Computed values

Task: estimate the PBEsol ΔSCF on r²SCAN+rVV10 geometries result for a surface Mg atom (bonded to 5 O, and to N of the adsorbate; 0.1 Å above the adsorbate-free surface's top heavy atom) beside intact adsorbed SiMe3(NMe2) on bare MgO(100) (coverage 0.71 per nm²) (remark: its lab check passed, but had no case like this; its calibration, in a metal, may not carry over).
Answer: Mg 2p3/2 binding energy (referenced to the vacuum level of the adsorbate-free surface, calibrated to one measured line) 53.50 eV